Simulation summary

We ran DFT (PBEsol) on NbPt3 (I4/mmm) (+2.4% biaxial strain in the (001) plane) (remark: doubtful: the average over energy may be far from the value at the Fermi level itself, and can even change the other way) and found that its density of states within about 0.2 eV of the Fermi level is 0.484 states/eV per atom.
We ran r2SCAN meta-GGA on SrMgHg2In2 (P-3m1) (on the lattice of SrMgAg2In2) and found that its density of states within about 0.2 eV of the Fermi level is 0.319 states/eV per atom.